DFT results

formula  symmetry  case  theory  density of electronic states g(E) within roughly 0.4 eV on either side of the Fermi level [states/eV per atom]
tetragonal Al5CoTi  P4/mmm, No. 123  neutral missing titanium atom (v_Ti), periodic cell with 28 atoms  r²SCAN-L  0.386